HSE06 ΔSCF on r2SCAN+rVV10 geometries predicts that an N atom (in C8H26N4Sn; bonded to 2 C and Sn; one of 2 alike) of reacted Sn(NMe2)4 (turned into C8H26N4Sn (with H2 from the slab, on O)) on silanol-terminated α-quartz SiO2(0001) slab (geminal SiOH: 9.7 nm⁻²) (0.70 nm⁻² coverage) (remark: not checked against measurements; other products may be lower) has a core-level N 1s binding-energy shift (relative to N bonded to 2 C and Sn in gaseous Sn(NMe2)4) of 0.82 eV.